Within r2SCAN, Al2GaLa2Si in #187 is found to have a mean atomic volume of 24 Å^3/atom. Within r2SCAN, Ga2IrRu in #123 is found to have a ⟨q_Bader⟩(Ru) of -0.58 e, a ⟨q_Bader⟩(Ir) of -0.91 e and a ⟨q_Bader⟩(Ga) of 0.75 e.